Computed values

(11-20) La3MnAlS7 surface [P6_3, hexagonal], outermost layer La, subsurface LaS2, from the bulk band edges by HSE06 hybrid DFT → electron affinity 1.66 eV
(010) LaNiGa surface [P2_1/c, monoclinic], outermost layer Ni, subsurface LaGa by r2SCAN meta-GGA → surface energy 1.15 J/m²